| crystal | space group | functional | average effective mass of holes with the HSE06 hybrid functional [m₀] |
|---|---|---|---|
| CdP4 | P21/c | HSE06 with spin-orbit coupling where it matters, averaged at 300 K, over all directions | 0.27 |
| ZnGa2GeN4 | I-42m | HSE06 with spin-orbit coupling where it matters, averaged at 300 K, over all directions | 0.91 |
| alpha-BaCu2S2 | - | HSE06 with spin-orbit coupling where it matters, averaged at 300 K, over all directions | 0.70 |
| Ag2CdSnSeS3 | Cm, monoclinic | HSE06 with spin-orbit coupling where it matters, averaged at 300 K, over all directions | 0.65 |
| SrCd2P2 | P-3m1, trigonal | HSE06 with spin-orbit coupling where it matters, averaged at 300 K, over all directions | 0.47 |
| HgZn2S3 | Cc, monoclinic | HSE06 with spin-orbit coupling where it matters, averaged at 300 K, over all directions | 0.83 |
| hexagonal antiperovskite Ba3SbN | - | HSE06 with spin-orbit coupling where it matters, averaged at 300 K, over all directions | 0.32 |
| MgZnSi2P4 | I-4, tetragonal | HSE06 with spin-orbit coupling where it matters, averaged at 300 K, over all directions | 0.52 |